## PdRh₄Mg₅ (P4/mmm)
GGA-PBEsol results
E_f: -0.46 eV per atom

## Ru3NiAl6 (Amm2)
HSE results
remark: doubtful: it includes the strain energy of another functional's geometry
E_f: -0.80 eV per atom

## ReSrF₆ (Fm3̄m)
SevenNet-0+D3(BJ) (machine-learned potential) results
E_f: -2.70 eV per atom

## Sn₂SSe₃ (Pmn2₁)
rev-vdW-DF2 results
E_f: -0.37 eV per atom

## AlNb₄B (P4/mcc)
vdW-DF2 results
remark: doubtful: it includes the strain energy of another functional's geometry
E_f: -0.30 eV per atom

## Zn₆S₅Se (R3)
r²SCAN results
E_f: -0.95 eV per atom

## Zr3Nb2MoN6 (P-6m2)
PET-OMAD-S (machine-learned potential) results
E_f: -1.46 eV per atom

## Cd₈Sr₄CaBa₃ (R3m)
GGA-PBEsol results
E_f: -0.22 eV per atom